Simulation summary

At the ωB97X-D3(BJ) level, gaseous [(ZnF2)2]⁺ (doublet, rearranged, cation of: zinc difluoride dimer) shows a lowest Hirshfeld spin population on a single F atom of 0.00 and a most positive spin population of an individual fluorine atom from Hirshfeld analysis of 0.51.

At the RPBE + a Boltzmann size-effect model level, NaCl-type tin arsenide (no grain boundaries, completely diffuse surface scattering, orientation average) (remark: not checked against measurements; its bulk resistivity comes from a calculation that missed its lab check; the phonons aren't converged) shows a 295 K resistivity of a 5 nm-thick film of 21.9 micro-ohm cm, a 295 K resistivity of a 10 nm-thick film of 16.5 micro-ohm cm, a 295 K resistivity of a 20 nm-thick film of 13.8 micro-ohm cm and a 295 K resistivity of a 50 nm-thick film of 12.3 micro-ohm cm.